First-principles data

We ran HSE on C occupying one Si site near the interface between (1$\bar{1}$00)-oriented 4H-SiC and its SiO$_2$ overlayer (1.1 Å into the 4H-SiC from interface 1, at a site bonded to 3 C + 1 O) (remark: one site in one model; one charge is only metastable; this method missed its lab check; includes rebonding) and found that its mass-weighted displacement ΔQ between the charge states (0/-2) is 6.9 amu^½ Å.
We ran rev-vdW-DF2 on a substitutional Ta atom in the top layer of Mo(110) (remark: this method missed its lab check on pure metals; run without spin, though it may be magnetic) and found that its substitution energy (Ta taken from solid Ta, Mo returned to solid Mo) is -0.53 eV and its segregation energy (from the like site 4.4 Å deep, negative if this site is favored) is 0.00 eV.
When the gas-phase reaction Ru(cyclo[CHCHCHCHN])(EtCp) + Si(OH)4 → Ru(OSi(OH)3)(EtCp) + cyclo[CHCHCHCHNH] (second reactant: a molecular model of a silanol, in a model with no Si-H; surface modeled: silica) is calculated with transition-state theory with Eckart tunneling on PW6B95-D3(BJ)//ωB97X-D3(BJ) (remark: not checked against measurements), the log10 of the rate constant in cm³ molecule⁻¹ s⁻¹ (100 °C, high-pressure limit) is -28.3, the log10 of the rate constant in cm³ molecule⁻¹ s⁻¹ (200 °C, high-pressure limit) is -25.7, the log10 of the rate constant in cm³ molecule⁻¹ s⁻¹ (300 °C, high-pressure limit) is -24.0 and the log10 of the rate constant in cm³ molecule⁻¹ s⁻¹ (400 °C, high-pressure limit) is -22.7.
When MoO2Cl2 adsorbed on a full inhibitor layer of 1,3-diisopropylimidazol-2-ylidene (bound by IiPr + H* → C9H17N2*; 0.7 per nm²) on OH-terminated amorphous SiO$_2$ (4.1 OH nm⁻²) (1.45 nm² cell, gas at 10 Pa) is calculated with transition-state theory on HSE06-D3(BJ)//r²SCAN+rVV10 (remark: not checked against measurements; one patch of a glass that a learned potential made; the slab has a lower form; with estimated vibrations), the log10 of the equilibrium fractional coverage by the intact molecule, ignoring reactions (400 °C) is -1.9.
When rutile-structured TiO$_2$ ((101) film at +0.5% biaxial strain, space group P1, the ideal rutile cell's axes, single domain at 0 K and fixed strain) is calculated with r²SCAN+rVV10 with PBEsol's Born charges and ε∞ (remark: this method missed its lab check; its symmetry isn't settled; undoped rutile TiO2 comes out much too soft), the lowest principal static permittivity is 305, the middle principal static permittivity is 341 and the highest principal static permittivity is 590.
When the reaction Mo(PF3)4* → Mo(PF3)3* + PF3* on Si-terminated tetragonal MoSi2(112) is calculated with harmonic transition-state theory on r²SCAN+rVV10//rev-vdW-DF2 (remark: the same calculation in rev-vdW-DF2 missed its lab check on barriers; the surface itself rearranges), the log10 of the forward rate constant in s⁻¹ (200 °C) is 8.8, the log10 of the forward rate constant in s⁻¹ (300 °C) is 9.6 and the log10 of the forward rate constant in s⁻¹ (400 °C) is 10.2.
When loss of PF$_3$⁺ from gaseous Mo(PF$_3$)$_2$⁺ to leave neutral Mo(PF$_3$) is calculated with ωB97M-V//ωB97X-D3(BJ) (remark: not checked against measurements; a ground state's spin is unsure), the dissociation energy at 0 K is 6.22 eV.
We ran RPBE on a single Pd atom adsorbed on clean TiN(100) (remark: the same calculation in r2SCAN+rVV10 missed its lab check on barriers; the program warned about an electronic state) and found that its hopping diffusion barrier in the easiest direction is 0.171 eV.
When the gas-phase fragmentation of MgH⁺ to H⁺ and neutral Mg is calculated with ωB97M-V//ωB97X-D3(BJ) (remark: not checked against measurements), the dissociation energy at 0 K is 7.75 eV.
We ran PBEsol on HSE06 geometries on an oxygen–vacancy defect pair (O$_\text{N}$–v$_\text{Al}$) in wurtzite AlN (space group #186) (charge -1, spin 1/2, about C1 symmetry, nucleus: Al with 4 N at 1.86 to 1.89 Å, 1.86 Å from the atom with the most spin) and found that its quadrupole coupling eQVzz/h of ²⁷Al is 2.73 MHz and its net spin on the atom (in its Voronoi cell) is 0.002 electrons.
When tetrakis(dimethylamido)hafnium adsorbed on a full inhibitor layer of CF3COOH (bound by CF3COOH → C2O2F3* + ½ H2; 6.3 per nm²), less one molecule per cell, on bare ruthenium(0001) (1.57 nm² cell, gas at 10 Pa) is calculated with transition-state theory on rev-vdW-DF2//r²SCAN+rVV10 (remark: not checked against measurements; the adsorbed precursor is ionized, so this holds only at about one per cell; with estimated vibrations), the log10 of the equilibrium fractional coverage by the intact molecule, ignoring reactions (250 °C) is -8.8.
We ran PBEsol + SOC + Landauer transport on IrAl (CsCl prototype) with Ir-for-Al substitution at the asymmetric (3 $\bar{4}$ 0)/(2 $\bar{1}$1 10) CSL boundary (Σ75, 52.2°) (lowest arrangement found, 5.95 antisite atoms per nm²) (remark: the same calculation in r2SCAN missed its lab check on pure metals' clean boundaries; includes any change in the boundary's own structure; may not be converged) and found that its specific resistance added to the clean boundary's is -1.07 fΩ m².
We ran HSE on chromium incorporated on the silicon sublattice (Cr$_\text{Si}$) in beta-Si$_3$N$_4$ (net spin 1 μB at charge +1 and 2 μB at charge 0) (remark: such barriers missed their lab check, and real ones can be far lower) and found that its classical capture barrier from the configuration-coordinate curves (hole capture at charge 0) is 0.01 eV and its Marcus capture barrier (hole capture at charge 0) is 0.01 eV.
We ran r²SCAN-D4//ωB97X-D3(BJ) on the dissociative (e,2e) reaction of gas-phase BeS yielding Be⁺ and atomic S (remark: not checked against measurements) and found that its thermochemical threshold energy at 0 K is 12.38 eV.
We ran r²SCAN+rVV10 on a substrate-free HfO$_2$ film 6 cation layers thick, cut parallel to the (100) plane of the monoclinic P21/c crystal (in-plane lattice relaxed, with areas as cut, bare) (remark: not checked against measurements) and found that its surface energy (mean of both faces) is 2.20 J/m2, its energy relative to the bulk monoclinic (P21/c) phase is 622.4 meV per cation and its magnitude of the difference between its faces' vacuum levels is 0.00 eV.
We ran rev-vdW-DF2//PBE0-D3(BJ) on the gas-phase reaction Al(CH3CH(CH2)CH3)2(dmap) → Al(CH3NCH2CH(CH3)O)(CH3CH(CH2)CH3)2 + CH3 (dmap: 1-dimethylamino-2-propoxide) (remark: not checked against measurements) and found that its reaction enthalpy at 298 K is 292.8 kJ/mol.
We ran HSE on silver incorporated on the aluminum sublattice (Ag$_\text{Al}$) in alpha-Al$_2$O$_3$ (space group #167) (in its lowest form at each charge) (remark: the supercell may bias an open shell's anisotropy; not checked against measurements) and found that its slope of the formation energy with tensile biaxial strain in the (001) plane (charge 0) is -242 meV/% and its slope of the formation energy with tensile strain under uniaxial stress along [100] (charge 0) is -85 meV/%.
When the reaction CH3* + H* → CH4(g) (recombinative desorption) at the two atoms of the upper terrace's last dimer (Si-CH3 and Ge-H) on 2×1-reconstructed Si(001) with rebonded SB steps, otherwise H-terminated (4.73 nm² cell) is calculated with transition-state theory on RPBE//r²SCAN+rVV10 (remark: r2SCAN+rVV10 missed its lab check on barriers), the log10 of the rate constant of crossing the barrier in s⁻¹ (400 °C) is -3.6, the log10 of the rate constant of crossing the barrier in s⁻¹ (600 °C) is 0.4, the log10 of the rate constant of crossing the barrier in s⁻¹ (800 °C) is 2.9 and the log10 of the rate constant of crossing the barrier in s⁻¹ (1000 °C) is 4.6.
When t-HfO$_2$ (space group P42/nmc) co-doped with 12.5% Gd and 6.25% Si on cation sites plus 3.12% compensating V_O per O site (stress-free, one quasi-random Hf26Gd4Si2O62 cell) is calculated with LDA (remark: not checked against measurements; the tetragonal cell is distorted, and is tetragonal only on average), the shortest edge of the pseudocubic cell is 5.058 Å, the middle edge of the pseudocubic cell is 5.062 Å and the longest edge of the pseudocubic cell is 5.090 Å.
We ran ωB97X-D3(BJ) on an intermediate of the gas-phase ligand exchange Al(CH3CH(CH3)O)(CH3)2 + SiH2Cl2 → Al(CH3)2Cl + SiH2ClOCH(CH3)2 (singlet, with both the old and the new bonds, off the path) and found that its Al-O distance (bond that the reaction breaks) is 1.82 Å, its Al-O Mayer bond order (bond that the reaction breaks) is 0.65, its Si-Cl distance (bond that the reaction breaks) is 2.21 Å, its Si-Cl Mayer bond order (bond that the reaction breaks) is 0.79, its Al-Cl distance (bond that the reaction forms) is 2.34 Å and its Al-Cl Mayer bond order (bond that the reaction forms) is 0.54.
We ran r²SCAN+rVV10 on the reaction Si2H6 → SiH3* + SiH3* (dissociative adsorption) on bare Ir(111) (1.02 nm² cell) (remark: this method missed its lab check on barriers; no saddle was found) and found that its activation barrier (from the start of the path) is 0.00 eV.
We ran a collision-limit estimate on ωB97M-V//PBE0-D3(BJ) on the gas-phase reaction AlMe2(OSiMe3) → AlMe2 + OSiMe3 (remark: not checked against measurements) and found that its log10 of an upper bound on the high-pressure rate constant in s⁻¹ (200 °C) is -44.6, its log10 of an upper bound on the high-pressure rate constant in s⁻¹ (300 °C) is -33.5 and its log10 of an upper bound on the high-pressure rate constant in s⁻¹ (400 °C) is -25.7.
We ran r²SCAN on a Ga atom (with a share of the trapped electrons; neighbours O at 1.87, 1.89 and 1.94 Å; nearest metal In at 2.95 Å; 1.7 Å from the defect) at an O vacancy (charge 0; the missing O was bonded to 1 In, 1 Ga and 1 Zn; nearest metals In at 1.7 Å, Ga at 1.7 Å, Zn at 2.4 Å, Ga at 3.0 Å and Zn at 3.7 Å) in reduced-density amorphous InGaZnO$_4$ (ρ = 4.75 g cm⁻³) (remark: not checked against measurements; a learned potential made the glass; with the core hole its sign may differ) and found that its initial-state Ga 1s binding-energy shift (relative to its element's mean in the defect-free film) is 0.44 eV and its initial-state Ga 1s binding-energy shift (relative to the same atom without the defect) is 0.34 eV.
We ran r²SCAN+rVV10 on the reaction Si-O + H2S → Si-SH + H-O of one molecule with one Si-O bond in methyl-terminated OSG (SiCOH) with Me/Si ≈ 0.67 (Si$_{27}$C$_{18}$O$_{45}$H$_{54}$ cell) (at one 1.63 Å bond picked for a low transition state, with the attacked Si bonded to 4 O, and the leaving O to 2 Si at an angle of 126° to the bond) (remark: this method missed its lab check on reaction energies; the glass is a bond-switching model) and found that its reaction energy (from the free gas and the empty glass, negative if favourable) is 0.16 eV.